Calculated properties

When rock-salt hafnium mononitride in Fm-3m (compare: structure) is calculated with RPBE against the same structure relaxed again, the relative energy ΔE_RPBE with respect to the trial's reported lower-energy structure is 24 meV per atom.